Simulation summary

HSE06 at r2SCAN's lattice run on zinc-blende GaAs, Mg_Ga-H_i pair, q = 0, point group Cs (remark: the cell may be too small) finished: bond length H-As (at the defect, 64-site cell, one k-point) = 1.525 Å, bond length Mg-H (at the defect, 64-site cell, one k-point) = 1.915 Å